Computed values

Formula, Symmetry, System, Method, Remark, ¹¹B Fermi contact term A_iso [MHz], Axial part b of the boron-11 hyperfine tensor (where A∥ = a + 2b) [MHz]
BN, F-43m, "hydrogen-vacancy pair (H_i–V_B), charge 0, spin 1, about C3v symmetry, nucleus: B with 4 N at 1.53 to 1.58 Å, 1.53 Å from the atom with the most spin, mean of 6 alike", r²SCAN on HSE06 geometries, in a test radical the isotropic part was over 25% off the all-electron value, -8.45, 1.32